rev-vdW-DF2 predicts that the reaction 5 TiI4(g) + 30 SiH2Cl2(g) → Ti5Si3(s) + 20 SiCl3I(g) + 16 H2(g) + 7 SiH4(g) (remark: this method missed its lab check, putting depositions too far uphill) has a ΔE_elec of reaction of 3.35 eV, a Gibbs free energy of reaction at 200 °C and 1 bar partial pressure of each gas of 0.56 eV, a Gibbs free energy of reaction at 300 °C and 1 bar partial pressure of each gas of 0.14 eV and a Gibbs free energy of reaction at 400 °C and 1 bar partial pressure of each gas of -0.30 eV.
rev-vdW-DF2 predicts that the reaction Cu(hfac)(cod)(g) + 1/2 N2H4(g) → Cu(s) + Hhfac(g) + cod(g) + 1/2 NHNH(g) (Hhfac: hexafluoroacetylacetone (enol), cod: 1,5-cyclooctadiene, hfac: hexafluoroacetylacetonate) (remark: this method missed its lab check, putting depositions too far uphill) has a ΔE_elec of reaction of 0.66 eV, a Gibbs free energy of reaction at 200 °C and 1 bar partial pressure of each gas of -0.27 eV, a Gibbs free energy of reaction at 300 °C and 1 bar partial pressure of each gas of -0.44 eV and a Gibbs free energy of reaction at 400 °C and 1 bar partial pressure of each gas of -0.61 eV.
rev-vdW-DF2 gives deposition of solid Ni from gaseous Ni(CH2CHCH2)2 and O2 by Ni(CH2CHCH2)2 + 6 O2 → Ni + 6 CO2 + 5 H2, with all other species gaseous (remark: this method missed its lab check, putting depositions too far uphill) a ΔE_elec of reaction of -24.52 eV, a Gibbs free energy of reaction at 200 °C and 1 bar partial pressure of each gas of -27.14 eV, a Gibbs free energy of reaction at 300 °C and 1 bar partial pressure of each gas of -27.55 eV and a Gibbs free energy of reaction at 400 °C and 1 bar partial pressure of each gas of -27.97 eV.
RPBE//rev-vdW-DF2 gives the reaction Ir(CH2CHCH2)(CO)3(g) + 1/3 NH3(g) → Ir(s) + 3/2 C2H2(g) + 3 CO(g) + 3/2 H2(g) + 1/6 N2(g) (remark: this method missed its lab check, putting depositions too far uphill) a ΔE_elec of reaction of 5.30 eV, a Gibbs free energy of reaction at 200 °C and 1 bar partial pressure of each gas of 1.53 eV, a Gibbs free energy of reaction at 300 °C and 1 bar partial pressure of each gas of 0.86 eV and a Gibbs free energy of reaction at 400 °C and 1 bar partial pressure of each gas of 0.20 eV.
optB88-vdW//rev-vdW-DF2 gives the reaction 5 MoI4(g) + 8 SiH3CH3(g) → Mo5Si3(s) + 5 SiI4(g) + 8 H2(g) + 8 CH4(g) (remark: this method missed its lab check, putting depositions too far uphill) a ΔE_elec of reaction of -12.27 eV, a Gibbs free energy of reaction at 200 °C and 1 bar partial pressure of each gas of -14.93 eV, a Gibbs free energy of reaction at 300 °C and 1 bar partial pressure of each gas of -15.50 eV and a Gibbs free energy of reaction at 400 °C and 1 bar partial pressure of each gas of -16.08 eV.
RPBE//rev-vdW-DF2 gives the reaction 92/5 Ti5Si3(s) + Ti(N(CH3)2)4(g) → 69/5 Ti5Si4(s) + 12 TiH2(s) + 8 TiC(s) + 4 TiN(s) (remark: this method missed its lab check, putting depositions too far uphill) a ΔE_elec of reaction of -17.96 eV, a Gibbs free energy of reaction at 200 °C and 1 bar partial pressure of each gas of -16.63 eV, a Gibbs free energy of reaction at 300 °C and 1 bar partial pressure of each gas of -15.96 eV and a Gibbs free energy of reaction at 400 °C and 1 bar partial pressure of each gas of -15.27 eV.
r²SCAN+rVV10//rev-vdW-DF2 gives the reaction MoO2Cl2(g) + 5 N2H4(g) → MoN(s) + 7 H2(g) + 9/2 N2(g) + 2 HCl(g) + 2 H2O(g) (remark: this method missed its lab check, putting depositions too far uphill) a ΔE_elec of reaction of -1.16 eV, a Gibbs free energy of reaction at 200 °C and 1 bar partial pressure of each gas of -8.85 eV, a Gibbs free energy of reaction at 300 °C and 1 bar partial pressure of each gas of -10.03 eV and a Gibbs free energy of reaction at 400 °C and 1 bar partial pressure of each gas of -11.24 eV.
RPBE//rev-vdW-DF2 gives the reaction Zr(N(CH3)2)3Cp(g) + 2 SiCl4(g) + 5 H2(g) → ZrSi2(s) + 3 CH3NCH2(g) + 5/2 C2H4(g) + 8 HCl(g) (remark: this method missed its lab check, putting depositions too far uphill) a ΔE_elec of reaction of 8.21 eV, a Gibbs free energy of reaction at 200 °C and 1 bar partial pressure of each gas of 3.63 eV, a Gibbs free energy of reaction at 300 °C and 1 bar partial pressure of each gas of 2.71 eV and a Gibbs free energy of reaction at 400 °C and 1 bar partial pressure of each gas of 1.81 eV.
rev-vdW-DF2 predicts that the reaction Cu(hfac)(vtms)(g) + 7/2 [AlH(CH3)2]2(g) → CuAl2(s) + Al(hfac)(CH3)2(g) + 4 Al(CH3)3(g) + vtms(g) + 7/2 H2(g) (hfac: hexafluoroacetylacetonate, vtms: vinyltrimethylsilane, SiC5H12) (remark: this method missed its lab check, putting depositions too far uphill) has a ΔE_elec of reaction of -0.20 eV, a Gibbs free energy of reaction at 200 °C and 1 bar partial pressure of each gas of -3.89 eV, a Gibbs free energy of reaction at 300 °C and 1 bar partial pressure of each gas of -4.60 eV and a Gibbs free energy of reaction at 400 °C and 1 bar partial pressure of each gas of -5.31 eV.
rev-vdW-DF2 predicts that the reaction Ru(acac)2(CO)2(g) + 10/3 O3(g) → Ru(s) + 4 CO2(g) + 8 CO(g) + 7 H2(g) (acac: acetylacetonate) (remark: this method missed its lab check, putting depositions too far uphill) has a ΔE_elec of reaction of -13.09 eV, a Gibbs free energy of reaction at 200 °C and 1 bar partial pressure of each gas of -24.59 eV, a Gibbs free energy of reaction at 300 °C and 1 bar partial pressure of each gas of -26.63 eV and a Gibbs free energy of reaction at 400 °C and 1 bar partial pressure of each gas of -28.66 eV.
rev-vdW-DF2 predicts that the reaction Ti(CH3)2Cp2(g) + 18 SiH2Cl2(g) → TiSi2(s) + 16 SiCl2(g) + 12 CH4(g) + 4 HCl(g) (remark: this method missed its lab check, putting depositions too far uphill) has a ΔE_elec of reaction of 11.91 eV, a Gibbs free energy of reaction at 200 °C and 1 bar partial pressure of each gas of 3.53 eV, a Gibbs free energy of reaction at 300 °C and 1 bar partial pressure of each gas of 1.59 eV and a Gibbs free energy of reaction at 400 °C and 1 bar partial pressure of each gas of -0.31 eV.
r²SCAN+rVV10//rev-vdW-DF2 gives the reaction Co(tmeda)Cl2(g) + 2/7 O2(g) → Co(s) + 6/7 tmeda(g) + 2/7 HCN(g) + 4/7 CO(g) + 2 HCl(g) (tmeda: tetramethylethylenediamine) (remark: this method missed its lab check, putting depositions too far uphill) a ΔE_elec of reaction of 1.91 eV, a Gibbs free energy of reaction at 200 °C and 1 bar partial pressure of each gas of -0.09 eV, a Gibbs free energy of reaction at 300 °C and 1 bar partial pressure of each gas of -0.43 eV and a Gibbs free energy of reaction at 400 °C and 1 bar partial pressure of each gas of -0.78 eV.